First-principles data

Q: What does r2SCAN meta-GGA give for NiMgGe<sub>2</sub>O<sub>6</sub> (R3, rhombohedral) (temperature: 300, grain: 50)?
A: The four-phonon contribution to the total scattering rate of heat-carrying phonons at room temperature (BTE, r2SCAN) is 2.7 %, the Λ at κ<sub>cum</sub>/κ<sub>L</sub> = 0.5 (r2SCAN phonon BTE, 300 K) is 72.5 nm and the bulk-normalised phonon thermal conductivity κ<sub>ph</sub>/κ<sub>ph</sub>,bulk at grain size d = 50 nm and T = 300 K (r2SCAN) is 42.4 %.